Computed values

Crystal  Space group  Case  Functional  Remark  ΔE_f [eV]
Ga₄Al₂AsSb₅  No. 1  neutral V_Ga (site 2 of 4), 36-site supercell, all Δμ = 0 relative to the elemental phases  PBEsol  doubtful  2.17